Simulation summary

Ag₂CaGeCl₆ (R3, #146) by HSE06 hybrid DFT (remark: doubtful: it includes the strain energy of another functional's geometry) => E_f -1.2 eV per atom
MgHgCdS3 (Imm2), on the lattice of MgHgZnS3 by HSE06 hybrid DFT => calculated min. direct gap 2.241 eV
Co₂NiAl (P4/mmm, #123) by PET-OMat-S (machine-learned potential) => frequency of the lowest Γ-point optical mode (negative values denote imaginary frequencies) 171.4 cm⁻¹
VO2 (P63mc) by DFT-LDA => calculated band-gap energy 0.0 eV; vs experimental value: VO2 (monoclinic M): band gap 0.7 eV (approximate, insulating low-temperature phase)
NaSrSeCl (R3m) by WC => electron band mass 0.31 m0
AgCuCdSnSeS₃ (P1, #1), +1.5% (010) biaxial strain by HSE06 hybrid DFT => calculated min. direct gap 1.065 eV, ΔE vs. the undeformed cell 2.433 meV atom⁻¹, average in-plane stress (tensile positive) 1.087 GPa
Sn₂GeSiO₈ (Imm2, #44) by DFT (PBEsol) => frequency of the lowest Γ-point optical mode (negative values denote imaginary frequencies) 125.2 cm⁻¹, mean electronic dielectric constant ε∞ 4.360, directionally averaged long-wavelength refractive index 2.088
InAl3N3As (R3m) by HSE06 hybrid DFT => atomic volume 14 Å³ per atom
Pb₃Zn₃Te₄Se₂ (P1, #1) by optB88-vdW => harmonic mean of the directional hole effective masses 0.319 m0
CdZn3S2Se2 (Amm2) by DFT-LDA (remark: without LO-TO splitting) => maximum zone-center phonon frequency (no LO-TO splitting) 311 cm⁻¹
Li₃H₃P₂ (Pm, #6) by r2SCAN meta-GGA => frequency of the lowest Γ-point optical mode (negative values denote imaginary frequencies) -202.9 cm⁻¹, mean electronic dielectric constant ε∞ 4.118, directionally averaged long-wavelength refractive index 2.029
YScAuAg (P4mm, #99) by PET-MAD-S 1.6 (machine-learned potential) => second-order elastic constant C44 35.12 GPa, Poisson's ratio (Voigt–Reuss–Hill average) 0.324, polycrystalline longitudinal sound velocity 3.805 km/s, S-wave velocity of the polycrystalline material 1.942 km/s, Debye temperature from elastic constants 232.6 K
BiSbTe₃ (Cm, #8) by HISS (remark: doubtful: it includes the strain energy of another functional's geometry) => enthalpy of mixing ΔH_mix from the R3m end members Bi₂Te₃ and Sb₂Te₃ -1.366 meV atom⁻¹
Au₃Sn₄ (C2/m, #12) by DFT (PBEsol) => E_f -0.2 eV per atom
D03-ordered triiron aluminide, +2% equibiaxial strain in (001), other strain components zero by r²SCAN+SOC => DOS near EF (about ±0.2 eV) 0.815 states/eV per atom, largest local magnetic moment (spin contribution) 2.695 μB, largest magnitude of the atomic orbital moment μL 0.062 μB; vs experimental value: unstrained Fe3Al (Fm-3m): ordered moment 2.14 μB (for Fe, Fe I site)
Ni₅Ag (P4/mmm, #123) by MACE-MPA-0 (machine-learned potential) => frequency of the lowest Γ-point optical mode (negative values denote imaginary frequencies) 81.30 cm⁻¹
YWO₄ (Cmmm, #65), -2% (001) biaxial strain by PET-OMAD-S (machine-learned potential) => frequency of the lowest Γ-point optical mode (negative values denote imaginary frequencies) -67.52 cm⁻¹
Ti₂SnO₆ (P3̄1m, #162) by WC => calculated min. direct gap 2.421 eV
Hg₃MgS₄ (P4̄3m, #215) by DFT (PBEsol) => E_f -0.5 eV per atom
SrPdO₃ (C2/m, #12), -1% (010) biaxial strain by SOGGA11 => calculated min. direct gap 1.795 eV
Hf₂TiS₄Se₂ (Cm, #8) by rVV10 => harmonic mean of the directional hole effective masses 0.388 m0, GH 24.46 GPa, VRH Young's modulus 60.62 GPa, Poisson's ratio (Voigt–Reuss–Hill average) 0.239
L12 Pd₃Sn by r2SCAN meta-GGA => K0 168 GPa
CrMo₃Ru₂ (R3̄m, #166), -2.4% (112̄0) biaxial strain by vdW-DF2 => atomic volume 16 Å³ per atom
In2Al2PSbAs2 (Pm) by DFT (PBEsol) => K0 62 GPa
La3CuAl3Si2 (P-62m) by DFT-LDA => atomic volume 21 Å³ per atom
In₂S₂Te (I4₁md, #109) by DFT (PBEsol) => mean electronic dielectric constant ε∞ 6.102, directionally averaged long-wavelength refractive index 2.470
ZrPtIn5 (P4/mmm) by DFT-LDA => atomic volume 21 Å³ per atom
Sr2Ni3 (P-3m1) by PBEsol+DMFT => max. long-lived d moment (PM state) 0.178 μB, instantaneous d-shell moment (maximum over sites) 0.981 μB, mass enhancement m*/m 1.642
Cu₂HgGeSSe₃ (Cm, #8) by DFT (PBEsol) => atomic volume 22 Å³ per atom
B₂AsSb (P4̄m2, #115) by r2SCAN meta-GGA => a-axis length 3.549 angstrom, unit-cell parameter c 5.044 angstrom, density 5.706 g/cc, average nearest-neighbour interatomic distance 2.149 angstrom, d_min(B–first shell) 2.119 angstrom, longest B bond length in the first coordination shell 2.238 angstrom
B1 lead(II) telluride, uniaxially strained by +2.4% along [111] by SG4 (remark: doubtful) => mean electronic dielectric constant ε∞ 30.24, directionally averaged long-wavelength refractive index 5.499; vs experimental value: unstrained PbTe (Fm-3m): electronic permittivity 33 (300 K), refractive index 5.73 (extrapolated to infinite wavelength)
Ti₃SnN₂ (P6₃/mmc, #194) by optB88-vdW => calculated band-gap energy 0.0 eV